| crystal | case | functional | remark | quadrupole coupling C_Q of ¹¹⁵In [MHz] | field-gradient asymmetry η |
|---|---|---|---|---|---|
| InGaZnO4 in the amorphous phase | In atom (bonded to 6 O; 2.31 Å from the defect) at an O vacancy (charge +2; the missing O was bonded to 1 In and 2 Ga; nearest metals Ga at 1.9 Å, Ga at 2.2 Å, In at 2.3 Å, Zn at 2.8 Å and Zn at 2.9 Å) | r2SCAN meta-GGA | such values missed their lab check, which had only other elements; a learned potential made the glass | -187 | 0.83 |